Simulation summary

Task: estimate the transition-state theory on rev-vdW-DF2//r²SCAN+rVV10 (no better than guessing on published processes) result for the initial uptake of (cyclopentadienyl)trimethoxohafnium after the inhibitor bis(dimethylamino)dimethylsilane (100 Pa; a full layer wherever it stays) on bare Ru(0001) vs. a-HfO2 (6.7 OH/nm²) (precursor gas at 10 Pa) (remark: this method missed its lab check on sticking probabilities; first steps on ideal surfaces, not a film's selectivity; one patch of a glass that a learned potential made; this approach missed its lab check on selectivity; uptake on HfO2 is rough; uptake on Ru(0001) may be too high).
Answer: log10 of the ratio of the uptake rate on Ru(0001) to that on HfO2 at 150 °C -0.8, log10 of the ratio of the uptake rate on Ru(0001) to that on HfO2 at 250 °C -0.4 and log10 of the ratio of the uptake rate on Ru(0001) to that on HfO2 at 350 °C -0.1